DFT results

Sn3CSi8 (Cm); DFT (PBEsol); volume per atom: 21 Å^3/atom
InGa4Al3As8 (Pm); PET-OMat-S (machine-learned potential); bulk modulus: 61 GPa
Co2Cu (P-3m1), (11-20) slab, 4.9 Å film; MACE-MPA-0 (machine-learned potential); surface formation energy: 2.1 J/m²
Sn2SiGe3 (Imm2), (100) slab, 6.3 Å film, hydrogen-capped; PET-OMAD-S (machine-learned potential); surface formation energy with respect to the bulk and H2 molecules: 0.325 J/m²
In3As2Sb (P1), neutral V_In (site 5 of 6), 24-atom cell, from the pure elements; DFT (PBEsol); E_form: 3.1 eV
rock-salt yttrium nitride, (001) slab, 22.1 Å film; SCAN; electron affinity (EA): 2.8 eV
K2NiF4-type Ba2RuO4 (I4/mmm), (001) surface, 13.3 Å film; DFT (PBEsol); vacuum work function: 2.1 eV
HfRhSi (P-62m); PET-MAD-S 1.6 (machine-learned potential); bulk modulus: 181 GPa